Simulation summary

We ran DFT-HSE06 on a vacancy of Ga in InGaZnO4 (space group P2/m) (with its cations ordered, in its lowest form at each charge) (remark: a doubtful state; the supercell may bias an open shell's anisotropy; not checked against measurements) and found that its rate of change of formation energy with (001) in-plane biaxial tensile strain at charge 0 is -147 meV/% and its strain derivative of the defect formation energy under uniaxial tension along [100], charge state 0 is -52 meV/%.
When a pair made of a chlorine substitutional on selenium and a chlorine substitutional on selenium (ClSe–ClSe) in 2H-WSe$_{2}$ (2H polytype, at the measured lattice, charge 0, atom: W with 2 Cl at 2.52 to 2.53 Å, 4 Se at 2.55 Å and 2 W at 2.92 Å, 2.5 Å from the defect) is calculated with DFT-r2SCAN, the ground-state q$_{Bader}$(W) is 1.08 e and the change in W Bader charge relative to the perfect crystal is 0.00 e.